Simulation summary

compound	symmetry	system	theory	result
TaMnCo2Sb2	I-42d, no. 122	transition: Curie	r2SCAN linear response, Monte Carlo	linear-response Curie temperature T_C 512 K
Ba2WRe2O12(001) slab	P-1, no. 2	-	DFT-r2SCAN	r²SCAN adsorption energy of H2O -0.71 eV
Rb3BaIO6	R-3c, no. 167	-	DFT-r2SCAN	mass per unit volume 4.66 g/cm3; decomposition energy (negative if stable) 32 meV atom⁻¹; atomisation energy per atom 3.60 eV per atom
Cd7GaP16	P1	-	r2SCANh	formation enthalpy -0.18 eV per atom